Computed values

Calculations on a chlorine dopant on an oxygen site in scandium niobate (space group Pnc2) (Wyckoff position 4c at (0.19, 0.21, 0.29)) with r2SCAN with HSE06 band edges (remark: further charges may be stable) yield an unpaired electron number in the q = +1 state of 0.00 and an unpaired electron number in the q = 0 state of 1.
With r2SCAN+rVV10 with HSE06 band edges, we obtain for an iron dopant on a silicon site in SiSeS (space group P2$_1$/c) an unpaired electron number in the q = +1 state of 3, an unpaired electron number in the q = 0 state of 4, an unpaired electron number in the q = -1 state of 5 and an unpaired electron number in the q = -2 state of 4.